First-principles data

Co3Ir (Imm2) by DFT (PBEsol) → electron–phonon transport coupling constant λtr for minority-spin carriers 0.53
NiIr7 (Fm-3m) by DFT (PBEsol) → electron–phonon transport coupling constant λtr for minority-spin carriers 0.54